Computed values

compound & symmetry & case & method & remark & result \\
\hline
Mn4Se3S & P-43m & - & r2SCAN meta-GGA & not the ground state & theoretical E$_g$ 0.69 eV \\
LiTlO & No. 59 & - & r2SCAN+D3(BJ) & - & mean atomic volume 16.3 A^3/atom \\
TcPdO$_4$ & No. 14 & - & DFT (PBEsol) & - & electronic density of states near the Fermi level (within about 0.4 eV) 0.543 states/eV per atom \\
ScAl$_3$B$_2$N$_6$ & No. 156 & at 10 GPa & rev-vdW-DF2 & - & electron band mass 0.95 m_0 \\
RhCu & No. 221 & - & optB88-vdW & - & electronic density of states near the Fermi level (within about 0.2 eV) 1.365 states/eV per atom; ⟨v$_F$⟩ 3.106 10⁵ m/s; electron spin polarization in an energy window around E$_F$ -31.48 %; largest local magnetic moment (spin contribution) 0.766 μB \\
Pd9Ni2Au & P4/mmm & - & EAM (force field) & without LO-TO splitting & highest-frequency Γ mode without LO–TO splitting 220 1/cm \\
Ag$_2$HgPbS$_2$Te$_2$ & No. 5 & uniaxial [010] strain of -1% & r2SCAN meta-GGA & - & electronic density of states near the Fermi level (within about 0.2 eV) 0.161 states/eV per atom; elastic strain energy 0.177 meV atom⁻¹; longitudinal stress in uniaxial tension (+) or compression (−) -0.178 GPa \\
Sr$_2$UZnO$_6$ & No. 225 & - & DFT (PBEsol) & - & theoretical smallest direct gap 1.675 eV \\
HfNb$_2$In & No. 123 & - & SCAN & - & formation energy per atom -0.14 eV per atom \\
AuCu3-type PuAl$_3$ & - & (001) biaxial strain, ε = +3% & DFT-LDA & - & electronic density of states near the Fermi level (within about 0.4 eV) 1.132 states/eV per atom; elastic strain energy 18.21 meV atom⁻¹; mean in-plane normal stress in the tension-positive convention 4.922 GPa \\
Cu$_2$C$_2$N$_2$SeS & No. 156 & - & DFT (PBEsol) & - & electron band mass 0.48 m_0 \\
CoPb$_8$ & No. 189 & - & PET-OMat-S (machine-learned potential) & - & incompressibility 38 GPa \\
TaNbW6 & P4/mmm & +3% biaxial strain in the (001) plane, other dimensions held & r2SCAN meta-GGA & - & mean nearest-neighbour (NN) spacing 2.825 angstrom; shortest W nearest-neighbour distance 2.825 angstrom; maximum first-shell bond length around tungsten 2.826 angstrom \\
Ba$_2$CuO$_3$ & No. 71 & uniaxial [010] strain of +1.2% & DFT (PBEsol) & - & mean atomic volume 16.6 A^3/atom \\
ordered W$_{0.5}$Mo$_{0.5}$ & No. 227 & - & PET-OMat-S (machine-learned potential) & - & modulus of rigidity (Hill average) 128.6 GPa; Young's modulus (Voigt–Reuss–Hill average) 333.1 GPa; single-crystal elastic constant C11 472.0 GPa; single-crystal elastic constant C12 170.7 GPa; single-crystal elastic constant C44 115.7 GPa; ν (Hill average) 0.295 \\
Ce$_2$PdGe & No. 11 & - & BEEF-vdW & - & net magnetization 0.52 μ_B/atom \\